DFT results

Re(0001) with adsorbed O2 and no other surface species or termination layer, associative (non-dissociative) adsorption at 0.95 nm⁻² / r2SCAN+rVV10 (remark: at best metastable, as a reacted form is lower in r2SCAN+rVV10) / E_def,surf: 0.93 eV / E_def(adsorbate): 0.11 eV / adsorbate-surface interaction energy relative to the deformed fragments: -2.11 eV / nonlocal dispersion component of E_ads: -0.10 eV / ΔZPVE upon adsorption: 0.06 eV / highest harmonic wavenumber of the adsorbate: 1330 cm-1
CO adsorbed on bare InAs(110), coverage 0.64 per nm², intact / r2SCAN+rVV10 / E_def,surf: 0.02 eV / E_def(adsorbate): 0.00 eV / adsorbate-surface interaction energy relative to the deformed fragments: -0.39 eV / nonlocal dispersion component of E_ads: -0.10 eV / ΔZPVE upon adsorption: 0.03 eV / highest harmonic wavenumber of the adsorbate: 2198 cm-1
AlEt3 adsorbed on bare bixbyite In2O3(111), associative (non-dissociative) adsorption at 0.56 nm⁻² / r2SCAN+rVV10 (remark: at best metastable, as a reacted form is lower in r2SCAN+rVV10) / E_def,surf: 0.40 eV / E_def(adsorbate): 1.05 eV / adsorbate-surface interaction energy relative to the deformed fragments: -4.06 eV / nonlocal dispersion component of E_ads: -0.66 eV
pyridine adsorbed on AlN(10-10), with one NH2 on each top Al and one H on each top N, associative (non-dissociative) adsorption at 1.08 nm⁻² / r2SCAN+rVV10 / E_def,surf: 0.03 eV / E_def(adsorbate): 0.00 eV / adsorbate-surface interaction energy relative to the deformed fragments: -0.48 eV / nonlocal dispersion component of E_ads: -0.26 eV
CF2 adsorbed on hydroxylated α-Al2O3(1-102), with 4.1 terminal OH and 4.1 bridging OH per nm², coverage 0.82 per nm², intact / r2SCAN+rVV10 (remark: at best metastable, as a reacted form is lower in r2SCAN+rVV10) / E_def,surf: 1.12 eV / E_def(adsorbate): 0.17 eV / adsorbate-surface interaction energy relative to the deformed fragments: -3.05 eV / nonlocal dispersion component of E_ads: -0.21 eV / ΔZPVE upon adsorption: 0.10 eV / highest harmonic wavenumber of the adsorbate: 1173 cm-1
EtOH adsorbed on hydroxylated monoclinic ZrO2(001), with 7.5 bridging OH per nm², coverage 0.93 per nm², intact / r2SCAN+rVV10 / E_def,surf: 0.31 eV / E_def(adsorbate): 0.04 eV / adsorbate-surface interaction energy relative to the deformed fragments: -1.50 eV / nonlocal dispersion component of E_ads: -0.28 eV
NO/monolayer WSe2, freestanding, associative (non-dissociative) adsorption at 0.66 nm⁻² / r2SCAN+rVV10 / E_def,surf: 0.00 eV / E_def(adsorbate): 0.00 eV / adsorbate-surface interaction energy relative to the deformed fragments: -0.14 eV / nonlocal dispersion component of E_ads: -0.09 eV / ΔZPVE upon adsorption: 0.02 eV / highest harmonic wavenumber of the adsorbate: 1919 cm-1
EtSH adsorbed on Si(100)-(2×1), with one Br on each dimer atom, associative (non-dissociative) adsorption at 0.85 nm⁻² / r2SCAN+rVV10 / E_def,surf: 0.00 eV / E_def(adsorbate): 0.00 eV / adsorbate-surface interaction energy relative to the deformed fragments: -0.31 eV / nonlocal dispersion component of E_ads: -0.18 eV
Hf(NEtMe)4 adsorbed on fluorinated β-Ga2O3(010), with 2.9 terminal F and 8.7 bridging F per nm², associative (non-dissociative) adsorption at 0.49 nm⁻² / r2SCAN+rVV10 (remark: the surface is metastable, as it has a lower form; a bond of the surface opens) / E_def,surf: 2.69 eV / E_def(adsorbate): 2.23 eV / adsorbate-surface interaction energy relative to the deformed fragments: -8.76 eV / nonlocal dispersion component of E_ads: -1.12 eV
aniline adsorbed on bare β-Si3N4(10-10), associative (non-dissociative) adsorption at 0.76 nm⁻² / r2SCAN+rVV10 (remark: at best metastable, as a reacted form is lower in r2SCAN+rVV10; a bond of the surface opens) / E_def,surf: 0.63 eV / E_def(adsorbate): 0.14 eV / adsorbate-surface interaction energy relative to the deformed fragments: -3.37 eV / nonlocal dispersion component of E_ads: -0.47 eV
EtOH adsorbed on bare Ge(111), with adatoms and rest atoms (2×2), associative (non-dissociative) adsorption at 0.60 nm⁻² / r2SCAN+rVV10 / E_def,surf: 0.04 eV / E_def(adsorbate): 0.01 eV / adsorbate-surface interaction energy relative to the deformed fragments: -0.52 eV / nonlocal dispersion component of E_ads: -0.18 eV
SiMe3Cl adsorbed on bare zinc-blende ZnS(110), associative (non-dissociative) adsorption at 0.82 nm⁻² / r2SCAN+rVV10 / E_def,surf: 0.10 eV / E_def(adsorbate): 0.09 eV / adsorbate-surface interaction energy relative to the deformed fragments: -0.88 eV / nonlocal dispersion component of E_ads: -0.35 eV
MoO2Cl2 adsorbed at the bare (110) facet of IrO2, associative (non-dissociative) adsorption at 0.83 nm⁻² / r2SCAN+rVV10 (remark: the thin slab distorts; at best metastable, as a reacted form is lower in r2SCAN+rVV10) / E_def,surf: 0.22 eV / E_def(adsorbate): 0.21 eV / adsorbate-surface interaction energy relative to the deformed fragments: -3.35 eV / nonlocal dispersion component of E_ads: -0.50 eV / ΔZPVE upon adsorption: 0.03 eV / highest harmonic wavenumber of the adsorbate: 870 cm-1
CO2 adsorption on fluorinated rutile-phase SnO2(110) (4.7 F_t and 4.7 F_br per nm²), associative (non-dissociative) adsorption at 0.78 nm⁻² / r2SCAN+rVV10 / E_def,surf: 0.01 eV / E_def(adsorbate): 0.00 eV / adsorbate-surface interaction energy relative to the deformed fragments: -0.35 eV / nonlocal dispersion component of E_ads: -0.13 eV / ΔZPVE upon adsorption: 0.02 eV / highest harmonic wavenumber of the adsorbate: 2417 cm-1
HfCp(NMe2)3 adsorbed on bare GaAs(110), coverage 0.74 per nm², intact / r2SCAN+rVV10 / E_def,surf: 0.42 eV / E_def(adsorbate): 0.97 eV / adsorbate-surface interaction energy relative to the deformed fragments: -2.78 eV / nonlocal dispersion component of E_ads: -0.77 eV
WF6 adsorption on fluorinated rutile-phase GeO2(110) (5.6 F_t and 5.6 F_br per nm²), associative (non-dissociative) adsorption at 0.93 nm⁻² / r2SCAN+rVV10 / E_def,surf: 0.00 eV / E_def(adsorbate): 0.00 eV / adsorbate-surface interaction energy relative to the deformed fragments: -0.35 eV / nonlocal dispersion component of E_ads: -0.25 eV
AsH3 adsorbed on GaN(0001), with NH2 on three in four of the top Ga atoms and NH3 on the rest, coverage 0.95 per nm², intact / r2SCAN+rVV10 (remark: the slab has an unscreened polarization field) / E_def,surf: 0.00 eV / E_def(adsorbate): 0.00 eV / adsorbate-surface interaction energy relative to the deformed fragments: -0.22 eV / nonlocal dispersion component of E_ads: -0.13 eV / ΔZPVE upon adsorption: 0.03 eV / highest harmonic wavenumber of the adsorbate: 2199 cm-1
SiBr4 adsorbed on bare monoclinic HfO2(-111), coverage 0.76 per nm², intact / r2SCAN+rVV10 (remark: at best metastable, as a reacted form is lower in r2SCAN+rVV10; a bond of the surface opens) / E_def,surf: 1.37 eV / E_def(adsorbate): 1.94 eV / adsorbate-surface interaction energy relative to the deformed fragments: -4.66 eV / nonlocal dispersion component of E_ads: -0.59 eV / ΔZPVE upon adsorption: 0.02 eV / highest harmonic wavenumber of the adsorbate: 710 cm-1
pyridine adsorbed on α-cristobalite SiO2(101) with 4.9 Cl per nm², associative (non-dissociative) adsorption at 0.61 nm⁻² / r2SCAN+rVV10 / E_def,surf: 0.05 eV / E_def(adsorbate): 0.00 eV / adsorbate-surface interaction energy relative to the deformed fragments: -0.44 eV / nonlocal dispersion component of E_ads: -0.28 eV
AsH3 on bare h-La2O3(0001), associative (non-dissociative) adsorption at 0.83 nm⁻² / r2SCAN+rVV10 / E_def,surf: 0.01 eV / E_def(adsorbate): 0.01 eV / adsorbate-surface interaction energy relative to the deformed fragments: -0.38 eV / nonlocal dispersion component of E_ads: -0.16 eV / ΔZPVE upon adsorption: 0.04 eV / highest harmonic wavenumber of the adsorbate: 2218 cm-1
NH2 adsorbed on bare Cu(110), coverage 0.93 per nm², intact / r2SCAN+rVV10 / E_def,surf: 0.10 eV / E_def(adsorbate): 0.03 eV / adsorbate-surface interaction energy relative to the deformed fragments: -3.21 eV / nonlocal dispersion component of E_ads: -0.13 eV / ΔZPVE upon adsorption: 0.19 eV / highest harmonic wavenumber of the adsorbate: 3569 cm-1
W(NtBu)2(NMe2)2 adsorbed on Si0.5Ge0.5(100), with OH on each dimer's Si and H on its Ge, on alternate sides of the row, associative (non-dissociative) adsorption at 0.41 nm⁻² / r2SCAN+rVV10 (remark: one random arrangement of the alloy) / E_def,surf: 0.09 eV / E_def(adsorbate): 0.09 eV / adsorbate-surface interaction energy relative to the deformed fragments: -1.15 eV / nonlocal dispersion component of E_ads: -0.63 eV
(2,4-dimethylpentadienyl)(ethylcyclopentadienyl)ruthenium adsorbed on bare θ-TaN(0001), ending in Ta, associative (non-dissociative) adsorption at 1.12 nm⁻² / r2SCAN+rVV10 (remark: the program warned about an electronic state; partly dissociated, with a bond stretched by over 18%; the surface is metastable, as it has a lower form; at best metastable, as a reacted form is lower in r2SCAN+rVV10) / E_def,surf: 0.40 eV / nonlocal dispersion component of E_ads: -1.59 eV
TiN(111) with a full layer of F in place of the next N layer, with adsorbed PH3, associative (non-dissociative) adsorption at 1.08 nm⁻² / r2SCAN+rVV10 (remark: an idealized termination) / E_def,surf: 0.00 eV / E_def(adsorbate): 0.00 eV / adsorbate-surface interaction energy relative to the deformed fragments: -0.17 eV / nonlocal dispersion component of E_ads: -0.13 eV / ΔZPVE upon adsorption: 0.03 eV / highest harmonic wavenumber of the adsorbate: 2401 cm-1
SiMe3Cl adsorbed on amorphous Ta2O5 with 4.7 OH per nm², associative (non-dissociative) adsorption at 0.79 nm⁻² / r2SCAN+rVV10 (remark: one small patch, and a learned potential made the glass; the surface is metastable, as it has a lower form; at best metastable, as a reacted form is lower in r2SCAN+rVV10) / E_def,surf: 0.13 eV / E_def(adsorbate): 0.03 eV / adsorbate-surface interaction energy relative to the deformed fragments: -0.96 eV / nonlocal dispersion component of E_ads: -0.42 eV
SiH(NMe2)3 adsorbed on a free monolayer of WS2, associative (non-dissociative) adsorption at 0.72 nm⁻² / r2SCAN+rVV10 / E_def,surf: 0.00 eV / E_def(adsorbate): 0.02 eV / adsorbate-surface interaction energy relative to the deformed fragments: -0.60 eV / nonlocal dispersion component of E_ads: -0.49 eV
RuCp2 adsorbed on Pt(111), with a quarter layer of O in fcc hollows (2×2), associative (non-dissociative) adsorption at 0.94 nm⁻² / r2SCAN+rVV10 (remark: the program warned about an electronic state; partly dissociated, with a bond stretched by over 18%; a bond of the surface opens) / E_def,surf: 2.68 eV / E_def(adsorbate): 6.13 eV / adsorbate-surface interaction energy relative to the deformed fragments: -10.47 eV / nonlocal dispersion component of E_ads: -1.01 eV
(CH3)3SiN(CH3)2 adsorbed on clean GaSb(110), associative (non-dissociative) adsorption at 0.63 nm⁻² / r2SCAN+rVV10 / E_def,surf: 0.38 eV / E_def(adsorbate): 0.27 eV / adsorbate-surface interaction energy relative to the deformed fragments: -1.67 eV / nonlocal dispersion component of E_ads: -0.49 eV
adsorbed (CH3)3Ga on a bare RuO2(110) surface, associative (non-dissociative) adsorption at 0.85 nm⁻² / r2SCAN+rVV10 (remark: the slab's magnetism is unchecked; the slab's magnetism is probably much exaggerated; at best metastable, as a reacted form is lower in r2SCAN+rVV10) / E_def,surf: 0.38 eV / E_def(adsorbate): 1.40 eV / adsorbate-surface interaction energy relative to the deformed fragments: -3.52 eV / nonlocal dispersion component of E_ads: -0.61 eV
Pt(MeCp)Me3 adsorbed on fluorinated anatase TiO2(101), with 5.2 terminal F and 5.2 bridging F per nm², associative (non-dissociative) adsorption at 0.86 nm⁻² / r2SCAN+rVV10 (remark: the gap nearly closes, so it's sensitive to the cell and method) / E_def,surf: 0.17 eV / E_def(adsorbate): 0.09 eV / adsorbate-surface interaction energy relative to the deformed fragments: -1.04 eV / nonlocal dispersion component of E_ads: -0.41 eV
pyridine adsorbed on diamond(111), with one H on each top C atom, associative (non-dissociative) adsorption at 1.14 nm⁻² / r2SCAN+rVV10 / E_def,surf: 0.00 eV / E_def(adsorbate): 0.00 eV / adsorbate-surface interaction energy relative to the deformed fragments: -0.41 eV / nonlocal dispersion component of E_ads: -0.32 eV
CH4 adsorbed on bare WC(0001), ending in W, coverage 1.14 per nm², intact / r2SCAN+rVV10 / E_def,surf: 0.00 eV / E_def(adsorbate): 0.00 eV / adsorbate-surface interaction energy relative to the deformed fragments: -0.16 eV / nonlocal dispersion component of E_ads: -0.13 eV / ΔZPVE upon adsorption: 0.01 eV / highest harmonic wavenumber of the adsorbate: 3148 cm-1